DFT results

NiMg4O5 (C2/m, No. 12), (100)-oriented surface, 12.8-Å-thick slab / HSE06 / ionization potential (IP) 4.1 eV
Ru3Ti2Sb2 (R3m, No. 160), (11-20)-oriented surface, 10.9-Å-thick slab / HSEsol / ionization potential (IP) 4.3 eV
HgSnS2 (P-3m1, No. 164), (11-20)-oriented surface, 5.4-Å-thick slab / r2SCAN / ionization potential (IP) 5.6 eV
LaSeCl (Pnma, No. 62), (100)-oriented surface, 7.5-Å-thick slab / HSE06 / ionization potential (IP) 6.2 eV
AlBAs2 (R3m, No. 160), (11-20)-oriented surface, 7.3-Å-thick slab / HISS / ionization potential (IP) 5.9 eV
NaLiBe2P2 (P-3m1), (11-20) surface, 7.3 Å film / HSE06 / ionization potential (IP) 5.0 eV
PdLi2Br6 (P-31m, No. 162), 2D sheet, 3 monolayers / HSE06+D3 / ionization potential (IP) 7.8 eV
InSiO3 (P-31m), (11-20) surface, 9.5 Å film / HISS / ionization potential (IP) 8.4 eV
Pt2MnSe6, P-on-Se substitution (PSe) (next to 1 Mn and 2 Pt) in a sheet, substitution level 1/18 / r²SCAN+rVV10 (remark: doubtful) / ionization potential (IP) 5.7 eV
Mn2As2O7 (C2/m, No. 12), (110)-oriented surface, 15.7-Å-thick slab / HLE17 (remark: not the ground state) / ionization potential (IP) 8.1 eV
Ba2SrCl6 (Immm), (110) surface, 8.2 Å film / HISS / ionization potential (IP) 8.6 eV
Ge2SnF8 (C2/m, No. 12), 2D sheet, number of layers: 1 / r²SCAN+rVV10 / ionization potential (IP) 7.4 eV
SrHN (I4mm, No. 107), (110)-oriented surface, 10.6-Å-thick slab / rMGGAC / ionization potential (IP) 2.3 eV
SnGe4C (Cm, No. 8), (010)-oriented surface, 7.6-Å-thick slab / EV93 / ionization potential (IP) 4.1 eV
CoTeMoO6, neutral Co vacancy in a sheet, 36-atom cell / r2SCAN (remark: not the ground state; doubtful) / ionization potential (IP) 7.4 eV
NbCs2SeCl5 (I4mm, No. 107), (100)-oriented surface, 3.6-Å-thick slab / HSE12 / ionization potential (IP) 7.0 eV
GaIn4P5 (I-4m2, No. 119), (100)-oriented surface, 6.1-Å-thick slab / vdW-DF2 / ionization potential (IP) 5.5 eV
AuBa2O2I (R-3m, No. 166), (11-20)-oriented surface, 6.5-Å-thick slab / HSE06 / ionization potential (IP) 4.6 eV
LuFrS2, thin (11-20)-oriented layer, approximately 8 Å thick, indexed in the ordered unit cell, with Cs on the outermost Fr sites / PBEsol / ionization potential (IP) 4.2 eV
Ba2MgBi2 (Cmc21), (110) surface, 14.4 Å film / HSE06 / ionization potential (IP) 3.0 eV
Sc4O5 (I4/m, No. 87), (001)-oriented surface, 4.3-Å-thick slab / HSE06 / ionization potential (IP) 2.8 eV
CdPb5S6 (C2/m, No. 12), (010)-oriented surface, 12.3-Å-thick slab / HISS / ionization potential (IP) 5.2 eV
La3NPBi (P21/m, No. 11), (010)-oriented surface, 4.3-Å-thick slab / r2SCAN / ionization potential (IP) 3.1 eV
Mg3BN3 (P4/mmm, No. 123), (110)-oriented surface, 6.5-Å-thick slab / HISS / ionization potential (IP) 4.7 eV
SnCd3K2P4 (Cm, No. 8), (010)-oriented surface, 8.6-Å-thick slab / HSE06 / ionization potential (IP) 4.5 eV
Sn2SrTe3 (Immm, No. 71), (100)-oriented surface, 9.1-Å-thick slab / r²SCAN+SOC / ionization potential (IP) 4.2 eV
Lu2Te3 (R-3, No. 148), (11-20)-oriented surface, 11.0-Å-thick slab / optB88-vdW / ionization potential (IP) 5.7 eV
2H delafossite AlCuO2, (10-10)-oriented surface, 7.4-Å-thick slab / r²SCAN+D3(BJ) / ionization potential (IP) 4.8 eV
SrYAgSe3 (P21/m), (100) surface, 8.0 Å film / HSEsol / ionization potential (IP) 6.0 eV
Si2GeN4 (P21/m, No. 11), (010)-oriented surface, 4.4-Å-thick slab / rSCAN / ionization potential (IP) 6.1 eV
B4P3As (P3m1), (11-20) surface, 4.8 Å film / HSE06 / ionization potential (IP) 6.2 eV
ZnBaOS (P3m1, No. 156), (11-20)-oriented surface, 8.0-Å-thick slab / HSE12 / ionization potential (IP) 5.3 eV